Calculated properties

optB88-vdW gives PdTl2ClBr3 in Amm2, orthorhombic (remark: doubtful: it includes the strain energy of another functional's geometry) an energy of formation of -0.93 eV/atom.

SOGGA gives Ga2IrLa5 in Pbam, orthorhombic (remark: doubtful: it includes the strain energy of another functional's geometry) an energy of formation of -0.46 eV/atom.

LDA gives ZnAs2 in P43212, tetragonal (remark: doubtful: it includes the strain energy of another functional's geometry) an energy of formation of -0.08 eV/atom. As measured, ZnAs2 (P21/c) has a formation enthalpy of -10 kcal/mol (298 K).

r2SCAN+rVV10 gives Hf5CoZn4 in P4/mmm (remark: doubtful: it includes the strain energy of another functional's geometry) an energy of formation of -0.23 eV/atom.

PBEsol predicts that GaAlIn2ScN5 in Cm, monoclinic has an energy of formation of -0.70 eV/atom.

PBEsol gives ZnAlAsS in R3m an energy of formation of -0.63 eV/atom.

PET-MAD-S 1.6 (machine-learned potential) predicts that Sc2PTe2 in R-3m, rhombohedral (remark: doubtful: it includes the strain energy of another functional's geometry) has an energy of formation of -1.31 eV/atom.

PBEsol predicts that Mg6SiGe3 in Amm2, orthorhombic has an energy of formation of -0.15 eV/atom.

r2SCAN+D3(BJ) gives a 2D sheet of Ta2Hf3S2Se8 in Cm, monoclinic (1-layer) an energy of formation of -1.25 eV/atom.

rev-vdW-DF2 gives Sn2Pt2NbSc in Pmn21, orthorhombic (remark: doubtful: it includes the strain energy of another functional's geometry) an energy of formation of -0.74 eV/atom.

HSE06 gives AgNiCaGe in P4/nmm, tetragonal (remark: doubtful: it includes the strain energy of another functional's geometry) an energy of formation of -0.32 eV/atom.

r2SCAN+SOC gives Y3CuZn2 in P4/mmm (remark: doubtful: it includes the strain energy of another functional's geometry) an energy of formation of -0.35 eV/atom.

MACE-MPA-0 (machine-learned potential) predicts that BiPS in Pnma, orthorhombic (remark: doubtful: it relaxed to a cell whose proportions differ from the given one's by over 8%) has an energy of formation of -0.12 eV/atom.

MACE-MPA-0 (machine-learned potential) gives Co3PtSi2 in Pmc21, orthorhombic an energy of formation of -0.46 eV/atom.

PBEsol gives Al10Ga2AsP7Sb4 in Cm, monoclinic an energy of formation of -0.30 eV/atom.

r2SCAN+SOC predicts that AuMgSr2 in P4/mmm, tetragonal (remark: doubtful: it includes the strain energy of another functional's geometry) has an energy of formation of -0.40 eV/atom.

mBEEF predicts that ZnPd2Ti in I4/mmm, tetragonal (remark: doubtful: it includes the strain energy of another functional's geometry) has an energy of formation of -0.70 eV/atom.

r2SCAN predicts that Ni3CuCa4Si8 in C2/m, monoclinic has an energy of formation of -0.52 eV/atom.

SevenNet-0 (machine-learned potential) gives Ga3Al3Cu2Fe4 in I4/mmm, tetragonal (remark: doubtful: it relaxed to a cell whose proportions differ from the given one's by over 8%) an energy of formation of -0.22 eV/atom.

LDA predicts that Al5NiSc3 in P-62m, hexagonal (remark: doubtful: it includes the strain energy of another functional's geometry) has an energy of formation of -0.59 eV/atom.

PBEsol gives CaSr5As4P2 in Amm2, orthorhombic an energy of formation of -1.08 eV/atom.

BEEF-vdW predicts that AuCu2La in Cmcm, orthorhombic has an energy of formation of -0.35 eV/atom.

mBEEF gives Zr4YN4 in I4/m, tetragonal (remark: doubtful: it includes the strain energy of another functional's geometry) an energy of formation of -1.67 eV/atom.

PET-OMat-S (machine-learned potential) predicts that V2Se3 in P21/m, monoclinic has an energy of formation of -0.72 eV/atom.

r2SCAN+SOC predicts that RuNb2 in P-3m1, trigonal (remark: doubtful: it includes the strain energy of another functional's geometry) has an energy of formation of -0.28 eV/atom.

LDA gives In5PAs2Sb2 in Imm2, orthorhombic (remark: doubtful: it includes the strain energy of another functional's geometry) an energy of formation of -0.15 eV/atom.

AM05 predicts that Y2La2Ba3O9 in R3, rhombohedral (remark: doubtful: it includes the strain energy of another functional's geometry) has an energy of formation of -3.22 eV/atom.

PBEsol predicts that Zn5Cu4Ba2 in C2/m, monoclinic has an energy of formation of -0.06 eV/atom.

PBEsol gives V2CGe in R3m, rhombohedral an energy of formation of -0.56 eV/atom.

PBEsol gives Mg4ZnSSe4 in P1 an energy of formation of -1.13 eV/atom.

PET-OMat-S (machine-learned potential) gives InBa in Cmcm, orthorhombic an energy of formation of -0.43 eV/atom.

PBEsol predicts that Mo5Ta3 in I4mm, tetragonal has an energy of formation of -0.13 eV/atom.